First-principles data

Compound	Space group	Case	Method	Remark	Result
GaAlO3	R3c	(11-20) surface, 9.9 Å film	PBE+D3	-	electron affinity 4.91 eV
15R-SiC	-	neutral C self-interstitial, 40-atom host supercell	LDA	doubtful: the moment doesn't fit the electron count, so bands are partly filled on this k-mesh	net spin moment of the cell 0.808 μB; largest spin moment on one atom 0.353 μB
InGa4AlN6	P3, trigonal	-	PBEsol+D3(BJ)	doubtful: it includes the strain energy of another functional's geometry	energy of mixing from Ga5AlN6 and In5AlN6 in the P31m structure 1.232 meV/atom
AuCu3OS	R3m, rhombohedral	(11-20) surface, 9.8-Å-thick slab	PBE	-	ionization potential 5.19 eV